Calculations on rhombohedral In₂CdGeO₆ (R-3, rhombohedral) with PBEsol yield a reciprocal of the direction-averaged inverse hole effective mass of 1.618 m_e, a VRH shear modulus G of 63.29 GPa, a Young's modulus E in the Hill approximation of 165.5 GPa, a stiffness matrix element C11 of 280.3 GPa and a stiffness matrix element C12 of 135.0 GPa. Calculations on hexagonal-diamond Ge (uniaxial strain ε = -1% along [1-100]) with optB88-vdW yield an elastic strain energy of 0.733 meV/atom and a longitudinal stress in uniaxial tension (+) or compression (−) of -1.041 GPa.